Simulation summary

When the (100) face of cubic tellurium (space group Pm-3m, #221) is calculated with r2SCAN+D4, the surface energy is 0.3 J/m^2. We ran r2SCAN on Ni8Si2P (space group C2/m) and found that its volume is 11 A^3/atom. When Sc9Ge3N5 (space group P-62m) is calculated with r2SCAN, the magnetic moment is 0.0 μB/atom. We ran r2SCAN on GaAl3P4 (space group P-43m) and found that its E_form is -0.7 eV per atom. We ran r2SCAN on monoclinic Ti5NbC3 (space group C2/m, #12) and found that its surface energy of the most stable facet and termination in the C-rich limit is 2.28 J/m^2. We ran r2SCAN on tetragonal Pt7SnSi2 (space group I4/mmm, #139) and found that its crystal density is 16.21 g/cm³, its ΔE vs. competing phases is 5 meV atom⁻¹, its cohesive energy Ec is 5.86 eV per atom and its DOS at EF is 0.33 per eV per atom. When hexagonal AlZr3N2 (space group P63/mmc, #194) is calculated with r2SCAN, the crystal elongation from the Wulff construction is 1.38, the Wulff shape flatness is 1, the fractional area of the dominant set of symmetry-equivalent faces on the Wulff polyhedron is 48 %, the area-weighted mean surface energy from the Wulff construction is 1.83 J/m^2, the E_f of a 5 nm nanoparticle is -1.220 eV per atom and the Wulff crystal sphericity is 0.91. We ran r2SCAN on the (131) face of orthorhombic MnFe4Ge (space group Cmmm, #65) and found that its surface energy is 1.9 J/m^2. We ran r2SCAN on the (001) face of monoclinic ScHf6N (space group C2/c, #15) and found that its surface energy is 1.9 J/m^2. When CsAsBr4 (space group C2/m) is calculated with HSE06, the calculated band gap Eg is 3.3 eV. We ran r2SCAN+rVV10 on tetragonal Cu2CrS4 (space group P-42m, #111) and found that its crystal density is 3.67 g/cm³, its ΔE vs. competing phases is 153 meV atom⁻¹ and its cohesive energy Ec is 3.90 eV per atom. When monoclinic Ni2CrSe4 (space group C2/m, #12) is calculated with r2SCAN, the crystal density is 6.39 g/cm³, the ΔE vs. competing phases is 56 meV atom⁻¹, the cohesive energy Ec is 3.75 eV per atom and the DOS at EF is 0.39 per eV per atom.